crystal	method	remark	valence offset (film less substrate) [eV]	conduction offset (film less substrate) [eV]
ZnSe(100) (F-43m) grown on Sr2Si(001) (Pnma)	r2SCAN+rVV10 with HSE06 band edges	-	-1.50	0.04
InGaAs2(100) (P-4m2) [zincblende (110)] grown on GaAs(110) (F-43m)	r2SCAN+rVV10 with dielectric-dependent hybrid r2SCAN band edges	not checked against measurements	0.16	-0.60
InGaP2(100) (P-4m2) [zincblende (110)] grown on AlInAs2(100) (P-4m2) [zincblende (110)]	DFT-HSE06	not checked against measurements	-0.28	0.11